Calculated properties

Calculations on a single Ru adatom on the Ru_0.75Ag_0.25 surface alloy on Ru(0001) (alloyed in the top layer only) with DFT (PBEsol) (remark: the added element's arrangement is assumed) yield a shortest adatom–Ru bond length at the saddle point of the hop with the lowest activation energy of 2.17 Å, a zTS − z_top(clean) for the lowest-barrier hop of 1.57 Å, a q_Bader(TS), lowest-barrier hop of 0.03 e and an unsigned Hirshfeld spin moment of the adatom in the transition state for the easiest hop of 0.74 μB.